First-principles data

[PET-OMat-S+D3(BJ) (machine-learned potential)] trigonal SrScGeH in P3m1, at the lattice parameters of SrAlGeH: elastic stiffness coefficient c11 = 118.2 GPa, elastic stiffness coefficient c12 = 80.83 GPa, elastic stiffness coefficient c13 = 79.50 GPa, elastic stiffness coefficient c33 = -1.66 GPa, elastic stiffness coefficient c44 = 42.91 GPa
[SCAN] trigonal GaAlAsSb in P3m1, (0001)-plane biaxial strain: +2%: conduction-band effective mass = 0.18 mₑ
[GGA-PBEsol] RuGa3 in P42/mnm: hole eff. mass (directional harmonic avg.) = 0.265 mₑ
[r2SCAN meta-GGA] Ta3Nb2C5 in C2/m, +1% uniaxial strain along [010]: d_max from C to its first coordination shell = 2.268 Å, average strain perpendicular to the loading direction = -0.226 %
[GGA-PBE] orthorhombic BiSbSeTe2 in Imm2, +0.75% strain applied along the [100] axis: electronic DOS in a window of about ±0.2 eV centered on the Fermi energy = 0.645 states/eV per atom, elastic strain energy = -0.057 meV/atom, σ_uniaxial (tensile > 0) = 0.090 GPa
[HSE06 hybrid DFT] HfSn3O8 in Pmmm: calculated electronic band gap = 2.3 eV
[GGA-PBEsol] monoclinic Ca2TiPtO6 in C2/m, (010)-plane biaxial strain: +1%: elastic strain energy = 2.403 meV/atom, average in-plane normal stress (+ tensile, − compressive) = 3.811 GPa
[GGA-PBEsol] PtNi2 in P2/m, +0.5% biaxial strain in the (001) plane: average volume per atom = 12 Å³/atom